crystal & space group & system & functional & result \\
\hline
Rb4NaCe3Se8 & R-3m & - & r²SCAN+rVV10 & NN Ce–Se separation 2.89 angstrom; NN Na–Se separation 3.03 angstrom; NN Rb–Se separation 3.36 angstrom \\
ordered SrSn$_{0.5}$Ge$_{0.5}$ & Amm2 & - & r²SCAN & enthalpy of formation -0.7 eV atom⁻¹ \\
Dy2Hf2Mo7O28 & C2/c & - & r²SCAN & ⟨q$_{Bader}$⟩(Dy) 2.35 e; ⟨q$_{Bader}$⟩(Hf) 2.80 e; ⟨q$_{Bader}$⟩(Mo) 2.77 e; ⟨q$_{Bader}$⟩(O) -1.06 e \\
Cu$_2$FeSbO$_6$ & P1 & 121Sb Mössbauer spectrum & r²SCAN & Sb Mössbauer isomer shift with respect to InSb 7.29 mm/s; quadrupolar coupling constant at the Sb nucleus 1.34 mm/s; Sb-site V$_{zz}$ -3.05 ×10²¹ V/m²; asymmetry parameter η of the Sb EFG tensor 0.57 \\
CaNiCu$_{11}$ & C2/m & - & r²SCAN & incompressibility 128 GPa \\
LaAu$_2$Al & R$\bar{3}$m & - & r²SCAN & ratio of absorption cross-section to particle volume for a small sphere suspended in water at wavelengths of 400 to 700 nm 28 μm²/μm³; ratio of absorption cross-section to particle volume for a small sphere suspended in water at wavelengths of 700 to 1350 nm 5.5 μm²/μm³ \\
ordered Hf$_{0.5}$Ti$_{1.5}$Rh$_3$ & P2$_1$/m & - & r²SCAN & ρλ figure of merit along the worst transport axis 24.4 ×10⁻¹⁶ Ω m² \\
Ca$_2$Zn$_3$Ga & Fmmm & - & r²SCAN & PDOS(E$_F$) of calcium 3d orbitals per eV per atom of Ca 0.55; PDOS(E$_F$) of zinc 3d orbitals per eV per atom of Zn 0.008; PDOS(E$_F$) of gallium 4s orbitals per eV per atom of Ga 0.024; PDOS(E$_F$) of gallium 4p orbitals per eV per atom of Ga 0.81 \\
Sc$_5$CS$_4$ & I4/mmm & - & r²SCAN & density of states at the Fermi level 0.37 per eV per atom \\
Y$_4$PdSn$_8$ & Pmm2 & - & r²SCAN & density of states at the Fermi level 0.33 per eV per atom \\
Cs$_3$Ge$_2$Cl$_9$ & P3m1 & - & r²SCAN+SOC & spin splitting of the valence band 2 meV; spin splitting of the conduction band 0.00 meV \\
Y4Ni3Sn & Pmm2 & - & r²SCAN & Sn-site V$_{zz}$ 1.82 ×10²¹ V/m²; asymmetry parameter η of the Sn EFG tensor 0.44 \\